At the PBEsol level, Pt2MgGa in P4/mmm (keeping the Pt2AgGa lattice) shows a density of states within about 0.2 eV of the Fermi level of 0.245 states/eV per atom, a mean Fermi velocity of 8.784 10⁵ m/s, a Drude plasma energy (mean over directions) of 6.441 eV, a Drude plasma energy (in the basal plane) of 6.155 eV, a Drude plasma energy (along c) of 6.979 eV and a resistivity times mean free path, ρλ (mean over directions) of 13.04 10⁻¹⁶ Ω m².
According to PET-OMat-S (machine-learned potential), ScInAl2N4 in C2/m (+0.8% biaxial strain in the (100) plane) has an energy relative to the unstrained cell of 1.917 meV/atom and a mean in-plane stress, positive in tension of 3.702 GPa.
According to HSE06, HgZn4S3Se2 in R3m has a calculated band gap of 1.18 eV.
According to PBEsol, MgCu2SnSe4 in I-4 has an elastic constant C44 of 29.62 GPa, a Poisson's ratio (Hill average) of 0.346, a longitudinal speed of sound in a polycrystal of 4.136 km/s, a transverse speed of sound in a polycrystal of 2.008 km/s and an elastic Debye temperature of 234.3 K.